Calculated properties

We ran r2SCAN on Y3Cu2Ga (space group P4/mmm, tetragonal) (remark: metallic, and in good metals electrons carry most of the heat) and found that its bulk modulus divided by modulus of rigidity is 1.98, its v_l is 4.52 km/s, its transverse sound velocity is 2.48 km/s, its mean sound speed is 2.77 km/s, its Debye temperature T_D is 296 K and its minimum lattice thermal conductivity κ_min is 0.68 W/mK.